We ran rev-vdW-DF2 on the point defect Ga$_{Sn}$ in orthorhombic SnS (Pnma, #62) (6.25% Ga substitution) and found that its lattice parameter a is 11.28 Å, its lattice constant b is 3.980 Å, its cell parameter along the c axis is 4.327 Å, its ⟨d$_{NN}$⟩ (dopant site, 3-fold coordination) is 2.465 Å and its per-atom volume change ΔV/V$_{0}$ is -1.437 %.
We ran GGA-PBEsol on the point defect Al$_{Si}$ (site 2 of 2) in y-Y$_{2}$Si$_{2}$O$_{7}$ (1/8 substitution) and found that its lattice parameter a is 5.055 Å, its lattice constant b is 8.003 Å, its cell parameter along the c axis is 7.371 Å, its ⟨d$_{NN}$⟩ (dopant site, 4-fold coordination) is 1.752 Å and its per-atom volume change ΔV/V$_{0}$ is 0.572 %.